rhombohedral AlPSZn in R3m, No. 160 by derived from VASP (r2SCAN) and from the RPA on formation and cohesion (on r2SCAN's orbitals) => RPA correction to the DFT formation energy -0.056 eV atom⁻¹
skutterudite CeP$_{12}$Ru$_{4}$ by r2SCAN meta-GGA => B$_{0}$ 174 GPa